At the the study of a defect (r2SCAN+rVV10, against HSE06's band edges, with one trapped carrier's self-interaction removed) level, the point defect Y_Sn in 4H-SnS₂ shows an E_f(defect) at EF = (EV + EC)/2 for the most favorable chemical potentials of 1.44 eV.

At the r²SCAN level, the (111) surface of MoZn3 (Pm-3m) (remark: on (111), next to Mo) shows a r2SCAN H₂O* dissociation barrier of 0.72 eV and an ETS(H₂O dissociation, r²SCAN) of -0.018 eV.